PBEsol on HSE06 geometries predicts that Hf at the In position next to a Zn-on-Ga antisite in GaInO<sub>4</sub>Zn in P2/m, no. 10 (Ga and Zn ordered in rows, charge +1, spin 1/2, on the In site with 6 O at a mean 2.19 Å, about Cs symmetry, nucleus: Zn with 5 O at 1.96 to 2.20 Å, 2.05 Å from the atom with the most spin, mean of 2 alike) (remark: not a gapped ground state in this method) has an eQV_zz/h (⁶⁷Zn) of 10.6 MHz and a net spin within the atom's Voronoi cell of 0.020 electrons.
r2SCAN on HSE06 geometries gives Ag at the Zn position next to Li at the Zn position in wurtzite OZn (charge -1, spin 1/2, about Cs symmetry, nucleus: Zn with 4 O at 1.94 to 1.99 Å, 3.0 Å from the atom with the most spin, mean of 2 alike) an eQV_zz/h (⁶⁷Zn) of -9.24 MHz and a net spin within the atom's Voronoi cell of 0.006 electrons.
DD-PBE0 on HSE06 geometries gives F on O's site next to Zn on In's site in bixbyite In2O3 in Ia-3 (charge +1, spin 1/2, on the In site with 6 O at a mean 2.19 Å, about C1 symmetry, nucleus: Zn with 5 O at 2.04 to 2.12 Å, part of the defect, 2.06 Å from the atom with the most spin) an eQV_zz/h (⁶⁷Zn) of 16.5 MHz and a net spin within the atom's Voronoi cell of 0.016 electrons.
r2SCAN on HSE06 geometries gives Cl at the O position next to Zn at the Ga position in monoclinic Ga<sub>2</sub>O<sub>3</sub> (charge +1, spin 1/2, on the Ga site with 4 O at a mean 1.84 Å and the O site with 3 Ga at a mean 1.91 Å, about C1 symmetry, nucleus: Zn with 3 O at 1.84 to 1.93 Å and 1 Cl at 2.31 Å, part of the defect, 1.93 Å from the atom with the most spin) an eQV_zz/h (⁶⁷Zn) of 39.7 MHz and a net spin within the atom's Voronoi cell of 0.004 electrons.